Sn grain-boundary diffusion in fcc Rh along the Σ5 (210)[001] symmetric tilt boundary by RPBE (remark: the same calculation in r2SCAN missed its lab check) => segregation energy from its most stable site in bulk Rh (negative if bound) -0.59 eV